DFT results

HSE06 at r²SCAN's lattice run on aluminum nitride, V_{N}–Si_{Al} pair, C3v-symmetric defect, net charge 0 finished: interatomic distance d_Si–N from the defect Si, averaged over 3 adjacent N atoms = 1.830 Å